Relaxed structures from a DFT study of an O vacancy near the interface of amorphous HfO2 on amorphous Al2O3

They can include metastable forms and reference structures, such as a clean host or a free molecule. Learned potentials proposed many of the starting structures, and made any amorphous part.

A periodic cell (Al104Hf80O315, charge +2), relaxed in HSE06:
499
Lattice="11 11 0 -11 11 0 0 0 23.3476" pbc="T T T"
Al 1.345 1.59 0.017
Al 3.306 7.163 0.03
Al -3.203 16.722 0.032
Al 3.277 18.193 0.038
O 0.753 15.557 0.12
O 0.759 4.537 0.21
Hf 0.046 6.563 0.302
Hf 1.192 9.53 0.318
Hf 0.032 17.58 0.252
O -3.847 7.416 0.404
Hf 4.666 13.284 0.41
Hf 1.176 20.522 0.354
O 3.759 5.45 0.525
O 2.405 11.204 0.487
Hf -6.312 13.269 0.452
O -1.325 14.1 0.483
O 3.74 16.484 0.502
O -1.357 3.087 0.582
O -8.601 11.18 0.553
O 7.144 7.242 0.667
Hf 8.147 12.831 0.815
Hf -2.835 12.877 0.809
Hf -6.489 9.996 1.032
Hf 4.51 10.001 0.97
Hf 8.043 8.949 1.09
Hf -2.909 9.013 1.079
O 1.738 7.633 1.162
O -0.975 8.216 1.171
O 1.742 18.626 1.155
O -0.954 19.258 1.157
O 4.421 7.814 1.336
O -6.596 7.831 1.353
O -2.408 11.026 1.456
O 8.586 10.981 1.47
O -3.599 5.133 1.573
O 0.979 12.967 1.638
O -3.537 15.932 1.605
O 0.997 1.96 1.74
O -4.683 9.848 1.823
O 6.301 9.836 1.81
Hf -5.731 5.78 1.892
Hf 5.344 5.793 1.862
O 5.018 14.736 1.927
O -0.835 5.629 2.035
O -6.608 12.111 2.009
O 4.387 12.113 1.97
O -5.966 14.727 1.974
O -0.851 16.634 1.988
Hf 0.051 14.784 2.125
Hf 0.069 3.789 2.213
O 0.804 9.935 2.293
O 0.863 20.89 2.353
O 3.356 9.906 2.592
O -3.964 12.767 2.604
O 7.026 12.755 2.59
O -7.59 9.928 2.703
Hf 2.301 11.714 2.701
Hf -8.653 11.725 2.799
O 1.621 15.449 3.01
O 1.611 4.426 3.137
Hf 2.89 7.958 3.062
Hf 2.837 19.005 3.106
Hf -0.364 8.42 3.156
O 8.416 9.044 3.175
O -2.573 9.073 3.171
Hf -0.404 19.425 3.169
Hf -2.588 5.298 3.325
O 3.881 6.227 3.312
Hf -2.575 16.256 3.335
O 3.839 17.283 3.337
Hf -3.644 10.915 3.401
Hf 7.359 10.897 3.395
O -4.456 6.481 3.506
O -1.458 14.476 3.521
O -4.404 17.438 3.501
O -1.491 3.515 3.556
Hf 5.26 13.601 3.637
O 1.129 7.259 3.696
Hf -5.692 13.621 3.69
O 1.096 18.254 3.688
O 3.433 12.825 4.063
O -1.596 6.992 4.156
O -7.487 12.789 4.175
O -1.604 17.967 4.176
O -3.955 3.97 4.302
O 1.22 11.833 4.396
O -3.904 14.948 4.356
O -2.04 11.572 4.479
O 8.961 11.583 4.465
O -9.734 11.866 4.482
O 4.503 15.241 4.529
Hf 2.582 16.09 4.584
Hf 2.652 5.114 4.671
Hf -3.542 7.947 4.727
Hf 7.449 7.908 4.742
O -4.672 9.74 4.734
O -6.463 15.199 4.665
O 6.368 9.728 4.754
O 3.232 8.491 4.925
O -7.788 8.458 5.011
O -0.257 9.165 5.006
Hf 8.361 13.519 5.035
O -0.274 20.201 5.002
O -4.527 12.522 5.15
O 6.438 12.528 5.084
Hf -2.604 13.509 5.07
Hf -5.242 5.547 5.536
Hf -0.254 11.108 5.484
Hf 10.739 11.151 5.51
O 1.829 14.468 5.502
O 1.931 3.475 5.628
O -3.225 6.016 5.674
Hf -5.27 16.524 5.704
O -3.252 17.022 5.779
O -5.252 7.549 5.868
O 5.767 7.557 5.883
Hf 4.624 9.243 6.028
Hf -6.358 9.25 6.044
O 4.151 11.214 6
Hf 2.591 12.576 6.006
O 1.361 17.071 6.012
O 1.344 6.024 6.056
Hf -0.427 7.159 6.059
Hf -8.361 12.598 6.14
O -0.93 16.087 6.122
Hf -0.491 18.179 6.074
O -0.753 2.087 6.219
O -0.924 5.076 6.154
O -2.456 8.611 6.217
O -6.819 11.23 6.164
O -0.71 13.079 6.197
O -2.429 19.564 6.238
O 3.817 5.875 6.466
O 3.85 16.617 6.596
O 4.241 13.748 6.743
O -9.608 11.024 6.846
O 1.408 10.99 6.781
O -2.911 3.197 6.871
O -2.886 14.155 6.933
Hf 0.628 4.077 7.04
Hf 0.631 15.078 6.992
O -6.628 13.769 7.086
Hf 5.577 12.22 7.152
O 0.93 8.184 7.321
Hf -5.34 12.202 7.262
O 0.881 19.219 7.317
O -4.711 5.016 7.441
O -1.088 10.62 7.413
O 9.851 10.633 7.409
Hf -2.585 5.116 7.47
O -3.266 11.801 7.539
O 7.643 11.822 7.465
Hf -2.554 16.094 7.5
Hf -3.05 9.818 7.601
Hf 7.888 9.826 7.551
O -4.719 15.963 7.574
Hf 2.5 17.946 7.635
Hf 2.558 6.928 7.684
O -5.105 10.069 7.74
O 5.844 10.097 7.658
O -1.414 6.934 7.811
O 1.634 13.395 7.798
O 1.632 2.377 7.897
O -7.287 8.633 7.85
O 3.695 8.675 7.854
O -1.383 17.894 7.865
Hf -1.708 1.82 8.115
Hf -1.561 12.78 8.106
Hf 4.599 15.173 8.18
Hf 0.685 9.95 8.349
O 1.629 16.209 8.317
O -0.918 3.758 8.433
O 1.487 5.299 8.421
O -0.909 14.8 8.419
Hf 0.603 20.955 8.355
O 3.895 11.77 8.569
O 5.799 13.576 8.719
Hf -6.071 14.968 8.725
O -7.113 11.72 8.788
O -4.994 13.257 9.033
O 4.121 5.845 9.305
O 8.322 9.191 9.329
O 4.094 16.979 9.268
O -0.146 0.809 9.411
O -2.533 9.23 9.375
Hf -6.662 9.821 9.442
Hf 4.335 9.947 9.411
O 0.021 11.793 9.364
O -2.591 5.503 9.525
O -2.606 16.468 9.546
Hf 2.32 12.68 9.575
O 3.256 14.543 9.619
O 3.179 3.495 9.738
O 2.177 10.343 9.728
Hf -8.73 12.645 9.678
Hf -1.491 7.308 9.822
O -8.91 10.279 9.787
O 8.363 13.444 9.802
O 1.897 18.221 9.767
O 2.269 7.277 9.936
O 0.055 8.691 9.904
Hf -1.603 18.325 9.866
O -5.079 8.393 10.042
O 5.773 8.469 10.012
O -2.067 13.186 10.013
O -0.13 19.822 9.95
Hf 2.13 5.19 10.31
O 5.956 11.032 10.321
Hf 2.238 16.243 10.261
Hf -1.499 3.976 10.474
Hf -1.357 15.058 10.522
O 0.75 3.704 10.631
O -5.18 10.854 10.577
O 0.835 14.847 10.562
Hf 5.774 13.1 10.678
Hf 4.523 7.115 10.827
O -5.354 14.925 10.83
O -0.348 6.037 10.932
Hf -6.178 6.95 10.881
Hf 7.229 9.624 11.045
Hf -5.377 12.827 11.025
O 5.637 15.096 10.962
O -0.487 17.088 11.036
O -7.343 8.675 11.078
Hf -3.644 9.593 11.064
O 3.654 8.947 11.224
O 3.886 12.559 11.152
Hf 1.558 19.668 11.22
Hf 1.567 8.883 11.31
Hf -0.725 11.858 11.303
Hf 10.396 11.413 11.352
O -7.284 12.556 11.396
O -2.48 7.84 11.483
O 1.412 12.494 11.525
O -2.644 18.881 11.486
O 1.295 1.34 11.659
O 8.431 11.164 11.746
O -2.686 11.292 11.751
O -1.035 2.404 11.895
O 3.292 16.984 11.937
O 3.203 5.905 12.005
O 6.151 6.489 11.967
O -2.704 15.412 12.024
Al -4.428 15.76 12.022
O -2.597 4.496 12.134
O -4.67 6.436 12.137
O 0.1 10.138 12.118
O -0.739 13.709 12.103
Al 0.653 2.982 12.226
Al -4.347 4.672 12.203
Al 0.964 14.182 12.214
O 0.126 20.831 12.291
Al 2.92 12.274 12.641
O 6.732 13.164 12.572
Al -0.254 6.29 12.689
O 1.164 7.395 12.821
O -4.525 13.016 12.833
Al -0.2 17.258 12.783
O 1.229 18.365 12.831
Al -8.23 12.185 12.874
Al -3.332 7.302 12.986
O -3.969 9.041 12.98
O 6.821 9.094 12.982
Al -3.518 18.324 12.955
O 0.326 4.649 13.108
O 0.707 15.763 13.115
O 2.246 10.599 13.232
Al 8.447 12.485 13.155
O -8.779 10.464 13.336
Al -2.831 12.353 13.327
O 2.335 13.919 13.35
O 1.994 2.824 13.501
O -1.815 6.393 13.633
Al 2.826 6.665 13.591
O 4.452 11.684 13.552
O -1.878 17.331 13.552
Al 2.842 17.599 13.596
O 10.145 11.735 13.675
O -1.09 11.751 13.666
O -6.71 11.624 13.795
O -4.342 15.664 13.804
O -7.272 8.15 13.932
Al 0.458 10.73 13.874
Al -2.571 15.556 13.936
O -4.243 4.502 13.98
Al -2.446 4.538 14.021
O 3.554 8.281 13.995
Al -10.512 10.518 14.006
Al 5.856 12.598 14.046
Al -7.319 9.938 14.233
Al 3.699 10.123 14.217
O -2.011 2.834 14.303
O -2.293 13.831 14.273
O 4.429 5.98 14.412
O 7.247 11.544 14.411
Al 1.369 4.194 14.467
O -3.798 11.436 14.548
Al -5.327 12.466 14.481
O 4.486 16.81 14.454
Al -3.911 9.687 14.593
Al 6.917 9.809 14.598
O -4.076 7.244 14.746
O 6.776 7.27 14.715
Al 1.579 15.112 14.668
O 0.91 12.247 14.926
Al -0.725 13.135 14.91
O 2.047 5.748 15.007
Al -5.92 7.462 14.96
Al 4.95 7.633 14.964
Al -0.527 1.966 15.064
Al 5.462 15.548 15.143
Al -5.538 15.74 15.054
O 2.044 16.868 15.07
O -5.56 9.446 15.155
O -0.036 9.655 15.21
O 5.265 9.537 15.258
O -9.995 11.879 15.257
O -5.857 14.01 15.278
O -0.193 20.514 15.273
O 5.334 13.725 15.378
O -0.103 14.826 15.363
O 0.123 3.654 15.585
O -2.59 9.128 15.612
O 8.228 9.165 15.594
O 3.22 10.938 15.738
O -2.387 5.146 15.838
O -2.539 16.2 15.765
Al -2.632 7.26 15.883
O -7.76 10.371 15.911
Al -2.796 18.294 15.866
Al 2.27 12.421 16.006
O 2.493 14.257 15.974
O -0.855 7.015 16.283
Al -1.564 10.429 16.328
O -1.314 12.217 16.318
O -1.04 18.059 16.26
Al 9.317 10.351 16.385
O 9.667 12.137 16.371
Al -0.74 16.186 16.424
Al -0.606 5.136 16.525
Al 0.153 8.461 16.489
Al -8.82 11.656 16.54
O -5.596 11.896 16.51
O 4.26 7.307 16.619
O -6.471 7.46 16.633
Al -6.147 10.27 16.634
Al 0.041 19.396 16.586
Al 2.558 6.323 16.744
O -5.106 15.915 16.839
Al 2.265 17.28 16.814
O 5.931 15.909 16.857
Al 4.344 10.351 17.016
Al -5.504 13.561 17.013
O -8.555 13.273 17.088
O 1.679 7.862 17.177
Al 5.558 13.359 17.163
O -3.711 13.863 17.203
O 1.674 18.973 17.176
Al -3.314 4.648 17.308
O 0.998 5.321 17.324
O 7.305 13.845 17.346
Al -3.329 15.658 17.276
O 0.74 16.547 17.339
O -3.67 18.183 17.45
O -3.501 7.196 17.493
O 5.401 11.683 17.515
Al -2.496 12.658 17.515
O -0.575 9.696 17.623
O 7.997 10.939 17.601
O -2.937 10.957 17.609
Al 8.513 12.6 17.571
Al 2.032 3.811 17.741
O 2.556 12.592 17.72
O -0.637 20.691 17.689
O 3.339 5.068 17.809
Al 5.582 7.576 17.787
Al -5.234 7.707 17.805
Al 2.608 14.432 17.764
O -1.383 15.433 17.944
O 3.249 16.252 17.88
O -1.295 4.44 18.033
O 5.44 9.287 17.98
O -5.349 9.497 18.022
O 2.911 10.102 18.155
O -8.564 10.551 18.165
O 4.458 14.213 18.351
Al 4.963 16.038 18.415
O -6.251 14.069 18.53
Al -5.946 15.889 18.486
Al 6.734 10.314 18.629
Al 2.127 8.673 18.697
Al 2.089 19.841 18.651
Al -3.905 10.204 18.823
O 1.221 14.59 18.918
O -3.346 5.097 19.042
O -3.414 16.132 19.012
Al 0.183 16.066 19.011
O -1.874 2.027 19.139
O 1.024 3.658 19.139
O -5.574 6.649 19.142
O -1.932 13.117 19.093
Al 0 5.167 19.238
O 5.294 6.551 19.154
Al -0.274 10.422 19.218
Al 2.695 11.546 19.219
Al -3.027 18.035 19.234
Al -2.925 6.912 19.289
Al -0.35 21.419 19.285
O 7.544 8.91 19.448
O 0.872 11.691 19.513
O -1.309 17.998 19.506
Al -2.203 3.786 19.612
O -1.179 6.777 19.556
O -3.232 8.789 19.579
Al -2.186 14.896 19.572
O 0.746 0.752 19.702
O 0.684 9.019 19.688
Al -8.471 11.444 19.667
O 0.703 20.081 19.743
O -7.902 8.047 19.84
O 3.073 7.937 19.946
O 1.11 17.329 19.925
O 1.16 6.297 19.982
O 6.664 11.438 20.091
O -4.263 11.451 20.076
O 2.778 13.035 20.247
O -8.275 13.064 20.204
Al 1.032 13.359 20.173
O 5.346 15.487 20.224
Al 0.953 2.417 20.326
O -1.544 10.853 20.341
Al -6.953 14.206 20.313
O 9.39 10.756 20.419
Al 3.982 14.271 20.374
O -5.621 15.478 20.358
Al 0.064 7.599 20.509
O 3.764 10.662 20.506
Al 8.223 12.255 20.535
Al -2.731 12.365 20.524
O -0.716 15.274 20.512
Al -0.01 18.611 20.46
O -7.226 10.624 20.59
O -0.836 4.224 20.669
Al 2.683 17.376 20.734
Al 2.737 6.311 20.803
O 7.76 14.006 20.819
O -3.141 14.115 20.886
Al -5.267 6.105 20.959
Al 5.736 6.125 21.018
O -3.674 6.918 21.005
O -3.75 18.029 20.962
O 3.002 4.519 21.107
Al 3.971 8.913 21.147
O 2.976 15.592 21.081
Al 7.227 8.773 21.167
Al -6.977 8.853 21.161
Al 5.256 11.326 21.242
Al -3.699 8.644 21.302
Al -5.664 11.306 21.267
O -5.285 9.377 21.442
O -5.923 13.223 21.403
O 5.042 13.295 21.427
O 5.64 9.399 21.54
O -6.686 7.006 21.645
O 4.32 6.983 21.724
Al -4.617 14.526 21.665
Al 6.372 14.503 21.667
O 0.485 13.46 21.871
O 0.485 2.469 22.018
Al -1.445 10.705 22.095
O 0.093 8.111 22.201
Al 9.512 10.637 22.171
O 0.051 19.116 22.177
O 8.472 12.041 22.31
O -2.52 12.069 22.291
Al -0.625 14.913 22.329
O -4.637 5.118 22.395
O 1.943 6.342 22.432
O 8.341 9.329 22.439
O -2.554 9.375 22.417
O -4.579 16.137 22.444
O 1.942 17.404 22.39
Al -0.659 3.906 22.465
O -1.559 16.562 22.71
O -1.567 5.572 22.779
O -7.856 8.986 22.782
O 3.12 8.98 22.782
O 0.096 10.991 22.834
Al 2.512 4.568 22.895
O -10.939 10.969 22.895
Al 2.496 15.609 22.857
O -5.835 11.363 23.033
O 5.153 11.407 23.01
Al 1.339 12.593 23.248
O -8.171 13.806 23.246
O 2.816 13.846 23.193
Al -3.262 5.82 23.292
O -4.402 13.73 23.297
O 6.606 13.743 23.309

A periodic cell (Al104Hf80O315, charge +1, net moment 1 μB), relaxed in HSE06:
499
Lattice="11 11 0 -11 11 0 0 0 23.3476" pbc="T T T"
Al 3.326 7.15 0
Al -3.186 16.72 0.016
O 0.777 4.504 0.141
O 0.765 15.528 0.141
Al 3.314 18.156 0.059
Hf 0.061 17.566 0.232
Hf 0.065 6.542 0.252
Hf 1.204 9.511 0.326
Hf -6.304 13.274 0.448
Hf 4.702 13.287 0.43
Hf 1.205 20.507 0.362
O -1.304 3.054 0.491
O 3.779 5.432 0.496
O -3.817 7.329 0.5
O -8.573 11.167 0.53
O 2.412 11.185 0.509
O -1.329 14.082 0.498
O 3.763 16.449 0.535
O 7.202 7.259 0.623
Hf 8.188 12.827 0.784
Hf -2.844 12.863 0.802
Hf 4.537 9.986 0.948
Hf 8.098 8.952 1.046
Hf -6.464 9.985 1.016
O 1.766 7.612 1.137
Hf -2.894 8.97 1.084
O -0.898 19.267 1.127
O -0.925 8.225 1.154
O 1.758 18.607 1.17
O 4.442 7.803 1.314
O -6.561 7.804 1.369
O -2.409 11.007 1.46
O 8.628 10.987 1.461
O -3.55 5.043 1.569
O -3.535 15.952 1.596
O 1.01 1.939 1.677
O 1.002 12.958 1.671
O -4.665 9.808 1.831
O 6.345 9.832 1.755
Hf -5.672 5.788 1.893
Hf 5.341 5.786 1.859
O -0.809 5.621 2.003
O -6.608 12.122 2.012
O 4.405 12.134 1.99
O -5.961 14.731 1.974
O 5.062 14.738 1.958
O -0.821 16.656 1.995
Hf 0.072 14.787 2.147
Hf 0.086 3.767 2.154
O 0.873 9.884 2.324
O 0.879 20.877 2.354
O 3.422 9.919 2.594
O 7.065 12.745 2.599
O -3.961 12.757 2.61
O -7.58 9.922 2.659
Hf 2.35 11.719 2.737
Hf -8.65 11.72 2.767
Hf 2.906 7.981 3.039
O 1.627 4.401 3.09
O 8.454 9.022 3.14
O 1.624 15.425 3.065
Hf 2.891 18.989 3.094
Hf -0.332 8.375 3.152
O -2.541 9.05 3.166
Hf -0.353 19.353 3.151
Hf -2.563 5.268 3.308
O 3.887 6.248 3.302
Hf 7.413 10.88 3.346
Hf -2.577 16.261 3.329
O 3.89 17.263 3.348
Hf -3.607 10.9 3.378
O -1.46 3.482 3.514
O -4.406 6.469 3.495
O -1.457 14.492 3.527
O -4.404 17.454 3.49
O 1.176 7.215 3.676
Hf -5.706 13.626 3.694
Hf 5.296 13.612 3.668
O 1.165 18.212 3.706
O 3.484 12.816 4.126
O -1.582 6.965 4.165
O -7.504 12.803 4.163
O -1.589 17.958 4.188
O -3.9 3.968 4.316
O -3.904 14.967 4.344
O 1.265 11.858 4.431
O -2.032 11.585 4.481
O 8.969 11.57 4.484
O -9.735 11.863 4.459
Hf 2.613 5.152 4.633
O -6.483 15.223 4.644
O 4.521 15.215 4.61
Hf 2.604 16.136 4.628
Hf -3.535 7.935 4.73
Hf 7.455 7.926 4.726
O 6.361 9.746 4.688
O -4.619 9.763 4.753
O 3.237 8.548 4.906
O -7.766 8.54 4.963
O -0.24 9.177 4.976
Hf 8.39 13.515 5.045
O -0.243 20.167 4.975
Hf -2.614 13.523 5.072
O -4.541 12.567 5.175
O 6.458 12.573 5.159
Hf -0.234 11.127 5.473
Hf 10.768 11.112 5.493
O 1.922 3.51 5.611
Hf -5.288 5.56 5.628
O 1.896 14.502 5.583
O -3.255 6.05 5.744
Hf -5.299 16.557 5.683
O -3.273 17.052 5.779
O -5.233 7.592 5.868
O 5.767 7.595 5.868
O 1.297 6.054 6.038
Hf -6.352 9.285 6.044
Hf 4.641 9.283 6.001
O 1.31 17.046 6.039
O -0.954 5.077 6.134
Hf -0.505 7.177 6.077
O 4.182 11.266 6.078
Hf -8.373 12.62 6.125
Hf 2.628 12.623 6.093
O -0.963 16.09 6.145
Hf -0.495 18.18 6.091
O -0.712 2.086 6.194
O -2.417 8.596 6.222
O 8.569 8.616 6.213
O -6.821 11.268 6.151
O -0.723 13.094 6.196
O 3.788 5.931 6.425
O 3.803 16.875 6.442
O -9.595 11.018 6.841
O 1.403 11.027 6.819
O -2.893 3.167 6.909
O -2.906 14.175 6.932
Hf 0.628 4.117 7.026
O 4.336 13.808 7.002
Hf 0.618 15.121 7.018
O -6.65 13.806 7.07
Hf 5.646 12.238 7.192
O 0.879 8.218 7.3
Hf -5.346 12.241 7.255
O 0.902 19.206 7.311
O -1.112 10.637 7.388
O 9.895 10.629 7.417
O -4.736 4.993 7.495
Hf -2.589 5.108 7.475
O -3.273 11.827 7.54
O 7.722 11.82 7.525
O -4.752 15.981 7.55
Hf -2.591 16.112 7.5
Hf 2.506 6.983 7.63
Hf -3.081 9.842 7.568
Hf 7.919 9.833 7.584
Hf 2.538 17.954 7.638
O -5.118 10.115 7.718
O 5.879 10.116 7.669
O -7.305 8.686 7.839
O 3.688 8.701 7.811
O 1.579 13.418 7.837
O 1.601 2.412 7.88
O -1.428 6.915 7.853
O -1.434 17.933 7.865
Hf -1.586 1.809 8.086
Hf -1.571 12.803 8.104
Hf 0.613 9.96 8.349
O -0.942 3.82 8.434
O 1.56 5.296 8.378
O -0.944 14.816 8.434
O 1.502 16.331 8.386
Hf 0.625 20.93 8.371
Hf 4.877 15.024 8.616
O 3.863 11.787 8.658
Hf -6.088 14.972 8.711
O -7.14 11.786 8.762
O 5.99 13.357 8.939
O -5.012 13.299 9.034
O 4.127 16.885 9.297
O -0.014 0.815 9.388
O 4.171 5.84 9.369
O 8.376 9.247 9.379
O -2.628 9.274 9.368
Hf -6.734 9.9 9.444
Hf 4.271 9.93 9.395
O -0.042 11.799 9.388
O -2.665 5.489 9.525
O -2.645 16.484 9.549
Hf 2.201 12.652 9.607
O 2.104 10.355 9.716
Hf -8.796 12.625 9.657
O 3.18 14.504 9.665
O 3.188 3.454 9.771
Hf -1.62 7.355 9.845
O -8.899 10.323 9.762
O 2.236 7.299 9.851
O -0.027 8.686 9.896
Hf -1.596 18.339 9.872
O 2.235 18.294 9.924
O -0.017 19.659 9.905
O -2.141 2.2 9.999
O -5.217 8.438 10.025
O 5.78 8.473 10.008
O -2.103 13.19 10.025
Hf 2.23 5.235 10.269
Hf 2.199 16.221 10.267
O 5.836 10.95 10.422
Hf -1.458 4.105 10.525
O -5.228 10.92 10.502
Hf -1.428 15.075 10.537
O 0.731 3.92 10.61
O 0.775 14.824 10.565
O 5.61 14.982 10.811
Hf -6.472 7.115 10.872
Hf 4.537 7.157 10.86
Hf 5.591 12.897 10.886
O -5.41 14.926 10.883
O -0.583 6.11 11.034
Hf -5.512 12.852 11.039
O -0.527 17.051 11.03
Hf -3.778 9.625 11.065
Hf 7.234 9.62 11.072
O -7.369 8.918 11.234
O 3.599 8.965 11.194
O 3.702 12.512 11.239
Hf -0.843 0.889 11.286
Hf 1.485 8.927 11.301
Hf -0.867 11.901 11.339
Hf 1.519 19.877 11.343
O -2.682 7.872 11.469
O -7.362 12.413 11.46
O -2.644 18.887 11.505
O 1.204 1.533 11.635
O 1.268 12.479 11.571
O -2.84 11.332 11.786
O 8.228 11.292 11.782
O 3.16 6.019 11.999
O 6.127 6.513 12.009
O 3.202 16.901 12.003
O -0.051 21.123 12.05
O -0.905 2.743 12.121
O -2.779 4.496 12.087
Al -4.522 4.74 12.099
O -4.902 6.479 12.07
O -0.034 10.149 12.093
O -2.789 15.407 12.054
Al -4.506 15.776 12.071
O -0.824 13.749 12.161
Al 0.877 14.2 12.225
Al 0.772 3.288 12.254
Al 2.722 12.232 12.715
O 6.478 13.097 12.714
Al -0.345 6.387 12.769
O 1.069 7.518 12.777
Al -0.284 17.269 12.776
O 1.088 18.434 12.825
Al -8.469 12.299 12.877
O -4.789 12.899 12.911
Al -3.55 7.338 12.96
O -4.168 9.09 12.989
O 6.807 9.099 12.997
Al -3.533 18.333 12.976
O -8.868 10.307 13.109
O 0.663 15.798 13.111
O 0.447 4.867 13.165
O 2.105 10.52 13.236
Al 8.125 12.341 13.344
O 2.156 3.106 13.374
Al -3.038 12.28 13.401
O 2.219 13.905 13.381
O -2 6.443 13.62
Al 2.7 6.746 13.574
O 4.257 11.666 13.616
O -1.96 17.329 13.561
Al 2.664 17.522 13.603
O -1.24 11.72 13.672
O 9.825 11.719 13.685
O -4.442 15.654 13.848
Al 0.306 21.59 13.784
O -4.443 4.551 13.895
Al 0.309 10.682 13.867
Al -2.65 4.533 13.973
O -7.478 8.05 13.964
O 3.532 8.291 13.961
Al -2.667 15.525 13.968
O -7.234 11.887 14.187
Al 5.632 12.542 14.192
O -2.321 2.81 14.317
Al -7.572 9.807 14.264
Al 3.567 10.087 14.252
O -2.456 13.78 14.289
O 4.327 5.958 14.456
O 7.022 11.473 14.535
O 1.035 1.141 14.589
Al 1.475 4.305 14.613
O -4.029 11.387 14.633
Al -5.551 12.42 14.575
O 4.324 16.774 14.569
O -4.281 7.32 14.746
O 6.724 7.334 14.743
Al -4.183 9.619 14.674
Al 6.831 9.702 14.665
Al 1.469 15.073 14.686
Al -0.703 2.085 14.872
O 0.813 12.202 14.905
Al -0.846 13.104 14.879
O 1.87 6.066 15.015
Al -6.124 7.441 15.009
Al 4.866 7.601 14.987
Al -5.651 15.709 15.108
O 1.888 16.826 15.09
O -5.895 9.49 15.165
O -0.18 9.62 15.204
Al 5.368 15.541 15.174
O -0.177 20.619 15.179
O 5.17 9.52 15.307
O -0.23 14.801 15.318
O -0.081 3.741 15.409
O -5.877 13.976 15.391
O 5.223 13.734 15.454
O -2.76 9.122 15.614
O 8.238 9.17 15.59
Al -8.531 12.034 15.664
O -2.543 5.182 15.778
Al -2.745 7.242 15.827
O 3.108 10.881 15.782
O -2.597 16.204 15.785
O -8.184 10.3 15.852
Al -2.802 18.296 15.875
Al 2.153 12.368 16.038
O 2.356 14.209 16
O -0.967 7.025 16.234
O -1.023 18.072 16.194
Al -1.696 10.4 16.328
Al 9.348 10.399 16.312
O -1.401 12.196 16.3
O 9.766 12.188 16.305
Al -0.715 5.162 16.434
Al -0.8 16.168 16.427
Al 0.06 8.445 16.501
Al 0.07 19.44 16.479
O -5.952 11.793 16.603
Al 2.462 6.357 16.73
O 4.207 7.353 16.651
O -6.599 7.487 16.704
Al 2.184 17.214 16.82
Al -6.649 10.168 16.879
O 5.877 15.893 16.882
O -5.148 15.989 16.855
Al 4.332 10.308 17.019
O -8.57 13.135 16.953
Al -5.607 13.432 17.09
O 1.596 7.892 17.198
Al 5.547 13.349 17.216
O 1.64 18.909 17.164
Al -3.348 4.659 17.317
O 0.861 5.356 17.304
O -3.819 13.822 17.263
O 7.292 13.839 17.346
Al -3.403 15.634 17.297
O 0.672 16.486 17.363
Al 2.012 3.761 17.456
O -3.562 7.149 17.473
O 8.038 10.997 17.543
O 5.375 11.665 17.489
Al -2.544 12.658 17.523
Al 8.588 12.656 17.516
O -3.661 18.196 17.463
O -0.666 9.697 17.622
O -3.022 10.971 17.597
O -0.633 20.679 17.6
O 2.511 12.558 17.741
O 3.245 5.107 17.802
Al 5.574 7.566 17.783
Al -5.276 7.681 17.811
Al 2.555 14.391 17.783
O -1.391 4.413 17.933
O -1.446 15.362 17.922
O 3.203 16.202 17.867
O 5.489 9.284 17.992
O -5.368 9.444 17.983
O 2.927 10.075 18.187
O -7.948 10.168 18.275
O 4.42 14.184 18.392
Al -6.059 15.909 18.45
Al 4.917 16.017 18.435
O -6.339 14.096 18.523
Al 6.804 10.317 18.593
Al 2.1 8.663 18.706
Al 2.18 19.681 18.662
Al -3.982 10.181 18.784
O 1.047 3.555 18.945
O 1.185 14.557 18.951
Al 0.139 16.039 19.042
O -3.412 16.137 19.03
O -1.829 2.045 19.107
O -3.369 5.097 19.06
Al 0.076 5.107 19.09
O 5.256 6.546 19.148
O -1.943 13.075 19.095
O -5.617 6.625 19.156
Al -0.308 10.399 19.218
Al 2.692 11.517 19.242
Al -2.989 18.022 19.217
Al -0.284 21.375 19.185
Al -2.933 6.907 19.265
O 7.649 8.938 19.431
O -1.192 6.781 19.479
O -3.254 8.789 19.544
Al -8.292 11.343 19.53
O -10.079 11.63 19.457
O 0.86 11.651 19.54
O -1.267 17.912 19.483
Al -2.183 3.807 19.579
Al -2.215 14.859 19.569
O 0.735 20.013 19.648
O 0.651 8.999 19.677
O 1.161 6.261 19.934
O -7.906 7.937 19.947
O 3.052 7.939 19.957
O 1.125 17.262 19.953
Al 1.039 2.307 20.145
O -4.294 11.417 20.076
O 6.717 11.43 20.07
O -8.204 12.975 20.117
Al 1.02 13.319 20.197
O 5.345 15.465 20.237
O 2.767 13.006 20.272
Al -6.965 14.19 20.299
O -5.636 15.467 20.346
O -1.561 10.826 20.36
O 9.512 10.797 20.366
Al 3.984 14.234 20.382
Al 0.024 18.578 20.428
Al 0.045 7.547 20.463
O 3.791 10.656 20.513
Al -2.753 12.323 20.52
Al 8.281 12.26 20.497
O -0.75 15.228 20.526
O -0.782 4.249 20.573
O -7.217 10.6 20.722
Al 2.733 6.295 20.764
O 7.812 14.005 20.81
Al 2.693 17.321 20.781
O -3.176 14.069 20.865
O -3.746 18.046 20.915
Al -5.247 6.087 20.968
Al 5.75 6.118 20.976
O -3.67 6.925 20.997
O 2.979 4.492 21.07
Al 7.262 8.785 21.135
Al 3.992 8.903 21.136
O 2.99 15.55 21.118
Al -6.959 8.819 21.209
Al 5.295 11.318 21.232
Al -3.685 8.651 21.266
Al -5.656 11.292 21.308
O -5.931 13.22 21.419
O 5.074 13.265 21.405
O -5.268 9.35 21.505
O 5.672 9.399 21.525
Al 6.4 14.481 21.638
O -6.644 6.968 21.716
O 4.337 6.975 21.703
Al -4.63 14.527 21.652
O 0.535 2.413 21.862
O 0.493 13.435 21.901
Al 9.576 10.637 22.112
Al -1.451 10.679 22.11
O 0.09 19.093 22.14
O 0.083 8.062 22.163
O -2.536 12.041 22.295
O 8.508 12.019 22.279
Al -0.621 14.886 22.345
Al -0.601 3.87 22.353
O -4.593 5.089 22.386
O 1.964 6.331 22.404
O -2.555 9.337 22.426
O 8.403 9.331 22.391
O -4.546 16.147 22.406
O 1.963 17.366 22.428
O -1.54 5.538 22.736
O -1.535 16.545 22.713
O -7.833 8.951 22.827
O 3.14 8.977 22.774
Al 2.527 4.551 22.855
O -10.891 10.961 22.869
O 0.087 10.96 22.86
Al 2.516 15.576 22.895
O 5.164 11.408 23.009
O -5.757 11.377 23.074
O -8.159 13.789 23.212
O 2.84 13.817 23.221
Al 1.36 1.561 23.284
Al -3.219 5.76 23.299
Al 1.359 12.58 23.281
O 6.634 13.721 23.29
O -4.395 13.758 23.302
